r2SCAN gives an In atom (bonded to 6 O; 3.90 Å from the defect) at an O vacancy (charge 0; the missing O was bonded to 2 In and 1 Zn; nearest metals In at 1.7 Å, In at 2.0 Å, Zn at 2.6 Å, Ga at 3.4 Å and Ga at 3.7 Å) in amorphous InGaZnO4 (remark: such values missed their lab check, which had only other elements; a learned potential made the glass) a ¹¹⁵In NMR quadrupolar coupling parameter C_Q of 176 MHz and an asymmetry parameter η of the electric field gradient tensor of 0.83.